DFT results

PBEsol ΔSCF on r²SCAN geometries gives a nearest-neighbor Ge_Y–Va_O pair in cubic O3Y2 (space group Ia-3, #206) (charge -3, on the Y site with 6 O at 2.25 to 2.33 Å, atom: Ge with 1 O at 1.94 Å and 2 Y at 2.81 to 2.88 Å, part of the defect) (remark: such values missed their lab check) a ΔEB(Ge 2p) relative to Ge_Y (q = +1) of -4.42 eV.

r²SCAN ΔSCF on HSE06 geometries predicts that a Ge atom (bonded to 5 O at 1.75 to 2.00 Å; 3.3 Å from the defect's centre; 2.9 Å into the amorphous GeO2 from the interface) at interstitial H (charge -1; 0.1 Å into the amorphous GeO2 from the interface) in a stack of GeO2-covered Ge(001) (remark: atoms' shifts narrowly missed their lab check; one small model of the interface; includes a wider rearrangement of the stack; atoms move off their sites; includes this model's interface dipole) has a BE(Ge 2p) − mean BE(Ge 2p inside defect-free Ge) of 1.60 eV.